Task: estimate the RPA+rSE@PBEsol//r²SCAN+rVV10 result for EtOH adsorbed on bare α-Al2O3(0001) (coverage 0.73 × 10¹⁴ cm⁻², molecular state).
Answer: E_slab+ads − E_slab − E_ads,free -1.70 eV

Q: What does rev-vdW-DF2//r²SCAN+rVV10 give for AlCl₃ on unpassivated GaSb(110) (coverage 0.63 × 10¹⁴ cm⁻², molecular state) (remark: the same calculation in r2SCAN+rVV10 missed its lab check; counts from the monomer, though the vapour can be largely dimers)?
A: The E_slab+ads − E_slab − E_ads,free is -1.60 eV.

Q: What does vdW-DF2 give for tBuCOOH adsorbed on bare Cu(111) (coverage 1.14 × 10¹⁴ cm⁻², molecular state) (remark: the same calculation in r2SCAN+rVV10 missed its lab check)?
A: The E_slab+ads − E_slab − E_ads,free is -0.46 eV.

Task: estimate the r²SCAN+rVV10 result for SiH4 adsorbed on bare anatase TiO2(001) (coverage 0.78 per nm², intact) (remark: not checked against measurements; the real surface's reconstruction is left out; at best metastable, as a reacted form is lower in r2SCAN+rVV10).
Answer: E_slab+ads − E_slab − E_ads,free -1.27 eV

Q: What does r²SCAN+rVV10 give for acetic acid adsorbed on hydroxylated wurtzite ZnO(0001), with 5.6 bridging OH per nm² (coverage 0.92 × 10¹⁴ cm⁻², molecular state) (remark: not checked against measurements; the slab has an unscreened polarization field; at best metastable, as a reacted form is lower in r2SCAN+rVV10; a bond of the surface opens)?
A: The E_slab+ads − E_slab − E_ads,free is -1.32 eV.

Q: What does HSE06-D3//r²SCAN+rVV10 give for H2S adsorbed on hydroxylated MgO(111), with 13.1 bridging OH per nm² (coverage 1.09 × 10¹⁴ cm⁻², molecular state) (remark: not checked against measurements)?
A: The E_slab+ads − E_slab − E_ads,free is -0.41 eV.

Task: estimate the ωB97M-V//r²SCAN+rVV10 result for iPrOH adsorbed on bare monoclinic WO3(001) (coverage 0.92 × 10¹⁴ cm⁻², molecular state) (remark: distant slab atoms move, so it may depend on the cell's size).
Answer: E_slab+ads − E_slab − E_ads,free -1.51 eV

Q: What does optB88-vdW//rev-vdW-DF2 give for CH3NCH2 adsorbed on Mo/N-terminated β-Mo2N(001) (remark: the same calculation in rev-vdW-DF2 missed its lab check)?
A: The chemisorption or physisorption energy (negative if bound) is -2.44 eV and the energy of formation from CH₄(g), NH₃(g) and H₂(g) is 0.61 eV.

Task: estimate the optB88-vdW//rev-vdW-DF2 result for F* on Ir(111) (remark: the same calculation in rev-vdW-DF2 missed its lab check).
Answer: chemisorption or physisorption energy (negative if bound) -3.62 eV and ΔE_form (ref. HF(g) and H₂(g)) 0.18 eV

Task: estimate the RPA@PBEsol//r²SCAN+rVV10 result for EtOH adsorbed on bare monoclinic HfO2(-111) (coverage 0.76 per nm², intact) (remark: not checked against measurements).
Answer: E_slab+ads − E_slab − E_ads,free -1.39 eV

Task: estimate the RPBE//rev-vdW-DF2 result for PhEt adsorbed on Mo(110) precovered with 8.0 O per nm² (1.12 nm² cell, PhEt: ethylbenzene) (remark: the same calculation in rev-vdW-DF2 missed its lab check on clean surfaces; the layer rearranges into a higher form than its reference, and a lower one may exist).
Answer: chemisorption or physisorption energy (negative if bound) 0.01 eV and ΔΔE_ads vs. clean surface (positive = weaker binding) 0.81 eV

Q: What does optB88-vdW//rev-vdW-DF2 give for Al(CH3CH(CH3)O)Cl2 adsorbed on Al-terminated Al3Ti(110) (remark: the same calculation in rev-vdW-DF2 missed its lab check)?
A: The chemisorption or physisorption energy (negative if bound) is -2.72 eV and the formation energy relative to Al(s), CH₄(g), H₂O(g), HCl(g) and H₂(g) is -3.74 eV.

Task: estimate the r²SCAN+rVV10//rev-vdW-DF2 result for F adatom on Ru(0001) precovered with 15.7 Si atoms per nm² (in-plane cell area 1.02 nm²) (remark: the same calculation in rev-vdW-DF2 missed its lab check on clean surfaces; the layer is metastable).
Answer: chemisorption or physisorption energy (negative if bound) -5.03 eV and ΔΔE_ads vs. clean surface (positive = weaker binding) -0.81 eV

Task: estimate the rev-vdW-DF2 result for SiH₃N(CH₃)₂ adsorbed on the Si-terminated HfSi(210) surface (b < c < a) (remark: this method missed its lab check).
Answer: chemisorption or physisorption energy (negative if bound) -1.79 eV and ΔE_form (ref. CH₄(g), NH₃(g), SiH₄(g), H₂(g)) -0.17 eV

Q: What does rev-vdW-DF2//r²SCAN+rVV10 give for adsorption system of NF₃ on hydroxylated Y₂O₃(111) (bixbyite), 3.1 bridging OH nm^-2 (coverage 0.52 × 10¹⁴ cm⁻², molecular state) (remark: not checked against measurements; at best metastable, as a reacted form is lower in r2SCAN+rVV10)?
A: The E_slab+ads − E_slab − E_ads,free is -0.30 eV.

Q: What does HSE06-D3//r²SCAN+rVV10 give for atomic H adsorbed on α-cristobalite SiO2(101) with 4.9 Si-H per nm² (coverage of 0.61 nm⁻²) (remark: not checked against measurements; at best metastable, as a reacted form is lower in r2SCAN+rVV10)?
A: The E_slab+ads − E_slab − E_ads,free is -0.04 eV and the ΔE_ads relative to ½ H₂(g) is 2.23 eV.

Q: What does ωB97M-V//r²SCAN+rVV10 give for SF₆ adsorbed on Si(111)-(1×1)-H with monolayer H termination of the top Si atoms (coverage 0.87 × 10¹⁴ cm⁻², molecular state) (remark: not checked against measurements)?
A: The E_slab+ads − E_slab − E_ads,free is -0.18 eV.

Task: estimate the RPBE//rev-vdW-DF2 result for N₂H₄* on W(110) (remark: the same calculation in rev-vdW-DF2 missed its lab check).
Answer: chemisorption or physisorption energy (negative if bound) -1.03 eV and ΔE_form (ref. NH₃(g) and H₂(g)) 0.98 eV

Q: What does RPBE//rev-vdW-DF2 give for the IrI₃ adsorbate on the Al/Ir-terminated IrAl(110) facet (remark: the same calculation in rev-vdW-DF2 missed its lab check; some starts fell apart, so it may be short-lived)?
A: The chemisorption or physisorption energy (negative if bound) is -3.95 eV and the formation energy referenced to solid Ir and gas-phase HI and H₂ is -2.42 eV.

Q: What does r²SCAN+rVV10//rev-vdW-DF2 give for (CH3)2NNH2 adsorbed on N/Ti-terminated TiN(100) (remark: the same calculation in rev-vdW-DF2 missed its lab check)?
A: The chemisorption or physisorption energy (negative if bound) is -1.30 eV and the energy of formation from CH₄(g), NH₃(g) and H₂(g) is 2.45 eV.

Task: estimate the rev-vdW-DF2//r²SCAN+rVV10 result for aniline adsorbed on Si0.5Ge0.5(100)-(2×1), with one H on each dimer atom (coverage 0.82 × 10¹⁴ cm⁻², molecular state) (remark: not checked against measurements; one random arrangement of the alloy).
Answer: E_slab+ads − E_slab − E_ads,free -0.39 eV

Task: estimate the RPA+rSE@PBEsol//r²SCAN+rVV10 result for TiCl₄ adsorbed on H-terminated 4H-SiC(0001), with one H on each top Si atom (coverage 1.02 × 10¹⁴ cm⁻², molecular state) (remark: not checked against measurements).
Answer: E_slab+ads − E_slab − E_ads,free -0.30 eV

Task: estimate the rev-vdW-DF2 result for Al(acac)I2 adsorbed on Al-terminated θ-CuAl2(001) (acac: acetylacetonate) (remark: this method missed its lab check; an adsorbate has partly split).
Answer: chemisorption or physisorption energy (negative if bound) -2.28 eV and formation energy relative to Al(s), CH₄(g), H₂O(g), HI(g) and H₂(g) -0.87 eV

Task: estimate the HSE06-D3//r²SCAN+rVV10 result for atomic N on the bare surface of amorphous InGaZnO₄ (coverage of 0.86 nm⁻²) (remark: not checked against measurements; one small patch, and a learned potential made the glass; a bond of the surface opens).
Answer: E_slab+ads − E_slab − E_ads,free -2.39 eV and ΔE_ads relative to ½ N₂(g) 2.52 eV

Task: estimate the r²SCAN+rVV10 result for BCl₃ adsorbed on a freestanding MoS₂ monolayer with one S vacancy per 16 top-layer S sites (coverage 0.72 × 10¹⁴ cm⁻², molecular state) (remark: not checked against measurements).
Answer: E_slab+ads − E_slab − E_ads,free -0.40 eV

Task: estimate the optB88-vdW//rev-vdW-DF2 result for WOI₂ on tetragonal WSi₂(112) with Si termination (remark: the same calculation in rev-vdW-DF2 missed its lab check; the surface itself rearranges; some starts fell apart, so it may be short-lived).
Answer: chemisorption or physisorption energy (negative if bound) -4.64 eV and formation energy taking W(s), HI(g), H₂O(g) and H₂(g) as the reference states -3.45 eV

Task: estimate the vdW-DF2 result for BCl3 adsorbed on bare θ-TaN(0001), ending in Ta (coverage 1.12 per nm², intact) (remark: the same calculation in r2SCAN+rVV10 missed its lab check; the surface is metastable, as it has a lower form; at best metastable, as a reacted form is lower in r2SCAN+rVV10).
Answer: E_slab+ads − E_slab − E_ads,free -1.62 eV

Q: What does rev-vdW-DF2 give for CH₃NH₂ adspecies on the Si termination of CoSi₂(111) (remark: this method missed its lab check)?
A: The chemisorption or physisorption energy (negative if bound) is -1.16 eV and the energy of formation from CH₄(g), NH₃(g) and H₂(g) is -0.12 eV.

Q: What does optB88-vdW//rev-vdW-DF2 give for H2 adsorbed on Al/Sc-terminated Al3Sc(111) precovered with 13.8 Al per nm² (1.16 nm² cell) (remark: the same calculation in rev-vdW-DF2 missed its lab check on clean surfaces)?
A: The chemisorption or physisorption energy (negative if bound) is -0.05 eV.

Q: What does RPBE-D3//r²SCAN+rVV10 give for the O adatom on a bare rutile-SnO₂(110) slab (coverage of 0.78 nm⁻²) (remark: not checked against measurements; depends on the slab's thickness)?
A: The E_slab+ads − E_slab − E_ads,free is -2.22 eV and the ΔE_ads relative to ½ O₂(g) is 0.68 eV.

Task: estimate the r²SCAN+rVV10//rev-vdW-DF2 result for F adatom on Al/Rh-terminated RhAl(110) (remark: the same calculation in rev-vdW-DF2 missed its lab check).
Answer: chemisorption or physisorption energy (negative if bound) -4.56 eV and ΔE_form (ref. HF(g) and H₂(g)) -0.88 eV

Task: estimate the r²SCAN+rVV10 result for TiCl₄/diamond(100)-(2×1) with one H on every dimer atom (coverage 0.99 × 10¹⁴ cm⁻², molecular state) (remark: not checked against measurements; the gap nearly closes, so it's sensitive to the cell and method).
Answer: E_slab+ads − E_slab − E_ads,free -0.38 eV